| compound | space group | method | remark | result |
|---|---|---|---|---|
| BaSrMo2O8 | I-4m2 | DFT-r2SCAN | - | effective mass of holes in the a–b plane 3.4 m_0; c-axis hole effective mass 5.1 m_0 |
| BaLa2CuO5 | I4cm | r2SCAN+U | - | barium electric field gradient (Vzz) -5.90 ×10²¹ V/m²; ηQ(Ba) 0.00; Ba quadrupolar coupling constant CQ (absolute value) 33.7 MHz; highest pure quadrupole resonance frequency of barium 16.8 MHz; lanthanum electric field gradient (Vzz) 8.47 ×10²¹ V/m²; ηQ(La) 0.26 |
| LiCr5S8 | Cm | r2SCAN shifted to the HSE06 gap | - | computed absorption edge offset above Eg 0.17 eV; direct absorption edge (α = 10 μm⁻¹) 2.53 eV; direct optical absorption coefficient α at λ = 589 nm 0.00 per μm; ideal solar cell efficiency for a 0.5 μm thick absorber with direct absorption only 15.7 % |
| C12H14Cl2N2Pd | P-1 | r2SCAN+rVV10 | - | ⟨q_Bader⟩(N) -1.27 e; ⟨q_Bader⟩(H) 0.08 e; ⟨q_Bader⟩(Pd) 0.73 e; ⟨q_Bader⟩(C) 0.15 e; ⟨q_Bader⟩(Cl) -0.57 e |
| Y2ScZr3N6 | C2/m | DFT-r2SCAN | - | avg. Bader vol. (Y) 12.5 Å³; avg. Bader vol. (Sc) 9.5 Å³; avg. Bader vol. (Zr) 11.5 Å³; avg. Bader vol. (N) 13.9 Å³ |
| NdIrGe2 | Immm | DFT-r2SCAN | metallic, and in good metals electrons carry most of the heat | B/G 1.98; longitudinal wave velocity 4.58 km/s; vt 2.52 km/s; average sound speed v_avg 2.81 km/s; ΘD 309 K; minimum lattice contribution to the thermal conductivity 0.73 W m-1 K-1 |
| MnNiAs6 | C2/m | DFT-r2SCAN | - | log-log slope of magnetic moment versus volume 3.85; B 59.0 GPa |
| Cs2Se | Fdd2 | DFT-HSE06 | - | computed E_gap 2.8 eV |
| Sr3PtAu3 | C2/m | DFT-r2SCAN | - | DOS at EF with SOC 0.39 per eV per atom |
| C14H12Cl2N2O2Os | C2/c | DFT-HSE06 | - | computed E_gap 3.2 eV |
| CuCr2O5 | C2/c | r2SCAN+U | - | net spin moment 0.4 μ_B/atom |
| C11H14N2O5 | P-1 | r2SCAN+rVV10 | - | ⟨q_Bader⟩(C) 0.32 e; ⟨q_Bader⟩(H) 0.11 e; ⟨q_Bader⟩(O) -0.89 e; ⟨q_Bader⟩(N) -0.34 e |